Computed values

Q: What does RPBE give for MgNi2-type Zn2Nb?
A: The DFT-RPBE adsorption energy E_ads of H is -0.69 eV, the E_ads of OH (RPBE) is -1.362 eV and the RPBE adsorption energy difference ΔE_H − ΔE_OH is 0.68 eV.

Task: estimate the RPBE result for a (1 0 0) slab of InTi3O (Pm-3m, cubic) (slab: large).
Answer: DFT-RPBE adsorption energy E_ads of H -0.42 eV, E_ads of OH (RPBE) -1.448 eV and RPBE adsorption energy difference ΔE_H − ΔE_OH 1.03 eV

Q: What does RPBE give for a (1 1 1) slab of Ga2ZnTi (P4/mmm, tetragonal)?
A: The DFT-RPBE adsorption energy E_ads of H is -0.189 eV.

Q: What does RPBE give for a (0001) slab of Sn2Mg6Ge (P-3m1, trigonal)?
A: The DFT-RPBE adsorption energy E_ads of H is 0.72 eV.

Task: estimate the RPBE result for a (0 1 0) slab of Fe2MnB4 (Immm, orthorhombic) (slab: large).
Answer: DFT-RPBE adsorption energy E_ads of H -0.75 eV

Task: estimate the RPBE result for a (1 0 0) slab of tetranickel nitride (Ni4N) (Pm-3m, cubic).
Answer: DFT-RPBE adsorption energy E_ads of H -0.618 eV

Task: estimate the RPBE result for the (111) surface of Cu15Si4 (I-43d).
Answer: DFT-RPBE adsorption energy E_ads of H -0.32 eV, E_ads of OH (RPBE) -0.08 eV and RPBE adsorption energy difference ΔE_H − ΔE_OH -0.24 eV

Task: estimate the RPBE result for the (100) surface of Mn6Ga2N (Fm-3m) (slab: large) (remark: relaxed again into space group I4/mmm).
Answer: DFT-RPBE adsorption energy E_ads of H -0.64 eV, DFT-RPBE adsorption energy E_ads of N -2.06 eV and ΔE_H* − ΔE_N* (RPBE) 1.43 eV

Q: What does RPBE give for a (0 0 1) slab of TaTiSe (P4/nmm, tetragonal)?
A: The DFT-RPBE adsorption energy E_ads of H is 0.99 eV.

Task: estimate the RPBE result for a (0 0 1) slab of Zn3CuBa3 (Imm2, orthorhombic) (remark: relaxed again to a volume 11% larger than its try's).
Answer: DFT-RPBE adsorption energy E_ads of H -0.20 eV

Q: What does RPBE give for a (1 0 0) slab of Pd5Se8 (F-43m, cubic) (slab: large)?
A: The DFT-RPBE adsorption energy E_ads of H is 0.137 eV, the E_ads of CO (RPBE) is -0.29 eV and the RPBE adsorption energy difference ΔE_H − ΔE_CO is 0.43 eV.

Q: What does RPBE give for Rh3ZrB (Pm-3m, cubic) (remark: −0.88 eV on another face)?
A: The DFT-RPBE adsorption energy E_ads of H is -0.274 eV.